Calculated properties

r2SCAN predicts that Sr2Si3 in Cmcm (+2.4% biaxial strain parallel to (001)) has a density of states within about 0.2 eV of the Fermi energy of 0.429 states/eV per atom, an elastic strain energy of 8.790 meV per atom and a ⟨σ∥⟩ (tension positive) of 2.361 GPa.
AM05 gives Rh2NbMg in Fm-3m a cell volume per atom of 15 Å3/atom.